Simulation summary

When monazite-type CeAsO4 is calculated with r²SCAN+U, the net magnetic moment μ is 0.17 μB per atom.
When Bi5Ba4As2 [P2/m] is calculated with r²SCAN+rVV10, the ΔE_f is -0.90 eV atom⁻¹.
When HfIrGe [Pnma] is calculated with DFT-r2SCAN, the bulk modulus K is 211 GPa.
When Ga7AuSr2 [P4mm] is calculated with DFT-r2SCAN, the mean atoms-in-molecules (AIM) basin volume for Sr is 19.1 Å3, the mean atoms-in-molecules (AIM) basin volume for Au is 27.8 Å3 and the mean atoms-in-molecules (AIM) basin volume for Ga is 20.6 Å3.
We ran DFT-HSE06 on Sc2UCa3P6 [C2/m] and found that its calculated E_g (direct) is 1.51 eV, its calculated band gap including spin-orbit coupling is 1.11 eV and its calculated min. direct gap (incl. SOC) is 1.51 eV.
We ran DFT-r2SCAN on Ni4AuZn5 [P4/mmm] and found that its calculated band gap including spin-orbit coupling is 0.00 eV.
We ran DFT-HSE06 on TlIrF6 [R-3m] and found that its calculated E_g (direct) is 1.66 eV.
When MoICl3 [Cc] is calculated with DFT-HSE06, the calculated E_g (direct) is 0.26 eV.